Calculated properties

With r²SCAN, we obtain for Y4Zn3Al (space group No. 166) a formation energy of -0.42 eV/atom.